{"formula": "cubic In2O3", "case": "gallium on the indium site (GaIn), S = 1/2 center of charge +1 and roughly C1 symmetry, on the In site coordinated by 6 O at 2.18 Å on average", "xc": "HSE06", "total net spin on gallium atoms [electrons]": -0.01, "total net spin on indium atoms [electrons]": -0.03, "total net spin on oxygen atoms [electrons]": 1.04}
{"formula": "rhombohedral LaAlO3", "sg": "R-3c", "case": "Mg on Al's site, in its lowest form at each charge", "xc": "HSE06", "remark": "rough, as the host's stress is far from linear; not checked against measurements", "d(ET − EV)/dp, 0/-1 level [meV/GPa]": -3, "pressure coefficient of the energy separation from the (0/-1) level up to the CBM [meV/GPa]": -6}